DFT results

ordered TiTa₀.₅Nb₀.₅N₂ (space group I4/mmm, No. 139), substitutional C impurity at the N site (CN) (next to 1 Nb, 1 Ta and 4 Ti), 1 in 20
functional: DFT (PBEsol)
density of states within about 0.4 eV of the Fermi level: 0.420 states/eV per atom

BaGa₂Ge₂ (space group I4/mmm, No. 139), (100) face, 4.5 Å film
functional: DFT (r2SCAN)
mean distance to the nearest neighbour: 2.797 Å
distance between the film's outermost nuclei: 2.761 Å
shortest distance between two atoms: 2.646 Å

Zr3MoV2Si3 (space group Amm2)
functional: PET-OMat-S (machine-learned potential)
volume: 17 Å³/atom

SrGaBi (space group Pnma, No. 62), neutral Bi vacancy (VBi), 24-atom cell, from the pure elements
functional: DFT (r2SCAN)
defect formation energy: 1.8 eV

Zn2GeO4 (space group R-3), neutral O vacancy (site 2 of 4), 42-atom cell, from the pure elements
functional: SevenNet-l3i5+D3(BJ) (machine-learned potential)
defect formation energy: 4.0 eV

Rh₄PtGa₅ (space group P4/mmm, No. 123), (110) face, 8.3 Å film
functional: HISS
remark: doubtful: it includes the strain energy of another functional's geometry
surface energy: 1.6 J/m2

RuN2 (space group Pnnm), (001) surface, 4.0 Å film
functional: PET-OMAD-S (machine-learned potential)
surface energy: 1.9 J/m2

PtCu₃ (space group P6₃/mmc, No. 194), (0001) face, 6.3 Å film
functional: TM
density of states within about 0.2 eV of the Fermi level: 0.417 states/eV per atom

Y₂CI₂ (space group R3̄m, No. 166)
functional: rVV10
theoretical smallest direct gap: 0.838 eV

HfW2TiO8 (space group Imm2), N substituting for O (site 1 of 4), 12.5% N
functional: PBEsol+DMFT
largest lasting moment of a d shell in the paramagnet: 0.108 μB
largest instantaneous moment of a d shell: 1.214 μB

La₂H₅ (space group I4₁/amd, No. 141)
functional: DFT (LDA)
theoretical band gap: 0.0 eV

Fr₄AuBr₃ (space group Cmmm, No. 65), substitutional Ag impurity at the Au site (AgAu), 1 in 4
functional: MS-PBEl
remark: doubtful: it includes the strain energy of another functional's geometry
substitution energy: 0.8 eV

Hf₂Ti₇MnNb₂N₁₂ (space group Imma, No. 74), far pair
functional: DFT (PBEsol)
density of states within about 0.4 eV of the Fermi level: 0.435 states/eV per atom
spin polarisation near the Fermi level: 7.22 %
net spin moment of the cell: 7.755 μB
largest spin moment on one atom: 3.371 μB
interaction energy of the pair (negative for attraction): 0.028 eV

La6Sn2NO (space group Fm-3m), As substituting for N, 1 in 4
functional: DFT (r2SCAN)
density of states within about 0.4 eV of the Fermi level: 0.785 states/eV per atom

PdNiSb (space group F4̄3m, No. 216), (110) face, 4.1 Å film
functional: HISS
remark: doubtful
work function: 4.8 eV

Zr3SeTe5 (space group P3m1), neutral Te vacancy (site 5 of 5), 36-atom cell
functional: DFT (LDA)
density of states within about 0.4 eV of the Fermi level: 0.426 states/eV per atom

TbCuSi (space group P6₃/mmc, No. 194), neutral Cu vacancy (VCu), 24-atom cell, from the pure elements
functional: PET-OMat-S (machine-learned potential)
defect formation energy: 1.2 eV

Fe₄Pd₄Ni (space group I4/mmm, No. 139), (001) face, 5.4 Å film
functional: hybrid DFT (HSE06)
remark: doubtful: the run may have ended in a false, metastable or unconverged electronic or spin state
density of states within about 0.2 eV of the Fermi level: 0.307 states/eV per atom
spin polarisation near the Fermi level: -14.12 %

GaAl₅As₆ (space group C222, No. 21), substitutional B impurity at the Al site (BAl) (site 1 of 3), 1 in 10
functional: GW (G₀W₀@HSE06)
theoretical widest gap near the Fermi level: 1.873 eV
theoretical gap between filled and empty levels: 1.873 eV

In₅Al₂P₇ (space group P1, No. 1), substitutional Zn impurity at the In site (ZnIn) (site 2 of 5), 1 in 10
functional: hybrid DFT (HSE06)
theoretical widest gap near the Fermi level: 1.974 eV
theoretical gap between filled and empty levels: 0.000 eV

Zr5Ta3Rh (space group Imm2)
functional: PET-OMat-S (machine-learned potential)
transverse speed of sound in a polycrystal: 1.474 km/s
elastic Debye temperature: 183.0 K

LuNiAl₂ (space group Cmcm, No. 63)
functional: hybrid DFT (HSE06)
remark: doubtful: it includes the strain energy of another functional's geometry
energy of formation: -0.7 eV/atom

spinel ZnGa2O4 (space group Fd-3m), Nb substituting for Zn, 1 in 4
functional: hybrid DFT (HSE06)
remark: doubtful: the moment doesn't fit the electron count, so bands are partly filled on this k-mesh
theoretical widest gap near the Fermi level: 3.349 eV
theoretical gap between filled and empty levels: 0.000 eV
net spin moment of the cell: 2.25 μB
largest spin moment on one atom: 1.629 μB

Li₂NbO₃ (space group C2/m, No. 12)
functional: hybrid DFT (HSE06)
volume: 9 Å³/atom

ordered LaNiGe₀.₅Si₀.₅ (space group P4mm, No. 99), substitutional Ga impurity at the Si site (GaSi), 1 in 4
functional: DFT (PBEsol)
density of states within about 0.4 eV of the Fermi level: 0.830 states/eV per atom

Pt₃GeBi₅ (space group P31m, No. 157), (101̄0) face, 17.1 Å film
functional: DFT (r2SCAN)
mean distance to the nearest neighbour: 2.625 Å
distance between the film's outermost nuclei: 15.45 Å
shortest distance between two atoms: 2.421 Å

MgIn₂GeO₆ (space group R3, No. 146), neutral In vacancy (VIn) (site 2 of 2), 40-atom cell
functional: RS-DDH
theoretical gap between filled and empty levels: 1.948 eV
net spin moment of the cell: 3 μB
largest spin moment on one atom: 0.756 μB

ZrTiGe (space group P6̄2m, No. 189)
functional: PET-MAD-S 1.6 (machine-learned potential)
remark: without LO-TO splitting
top optical phonon: 286 cm-1

Fe3Si (space group P4/mmm), neutral Fe vacancy (next to 4 Fe and 4 Si), 32-atom cell, Fe-rich
functional: DFT (r2SCAN)
remark: doubtful: it includes the strain energy of another functional's geometry
defect formation energy: 0.6 eV

V₃B₃C (space group Cmcm, No. 63), (001) face, 4.4 Å film
functional: r2SCAN+D3(BJ)
work function: 4.6 eV

LaPtAuSi₂ (space group P4/nmm, No. 129), (100) face, 6.5 Å film
functional: SCAN+rVV10
work function: 4.2 eV

copper disulfide (CuS₂) (space group R3̄m, No. 166), (112̄0) face, 12.7 Å film
functional: DFT (r2SCAN)
work function: 5.2 eV